Calculated properties

r2SCAN+rVV10 predicts that Br [Cmce] (remark: has imaginary modes) has a most negative phonon frequency of -27 cm⁻¹ and an ω$_{max}$ of 266 cm⁻¹. DFT (r2SCAN) predicts that AmAsO4 [I41/a] has an Am-projected mean phonon frequency of 104 cm⁻¹, an As-projected mean phonon frequency of 330 cm⁻¹ and an O-projected mean phonon frequency of 454 cm⁻¹. DFT (r2SCAN) gives La2Ag2O2TeSe [P4mm] (at 300 K) a median v$_{g}$ (heat carriers, highest-κ direction) of 1.7 km/s and a median lifetime of heat-carrying phonons along the direction of highest thermal conductivity of 1.1 ps. r2SCAN+rVV10 predicts that defect chalcopyrite CdGa2Se4 [I-4] (at 300 K) has a lattice thermal conductivity κ$_{L}$ of 4.8 W/m·K, a lattice thermal conductivity κ$_{pure}$ of isotopically pure material of 4.9 W/m·K, a lattice thermal conductivity at a grain size of 100 nm of 2.5 W/m·K, a lattice component of thermal diffusivity of 3.1 mm²/s, an isochoric heat capacity per unit volume of 1.54 MJ/(m³ K) and a heat-capacity-weighted anharmonic phonon linewidth as a percentage of frequency of 0.95.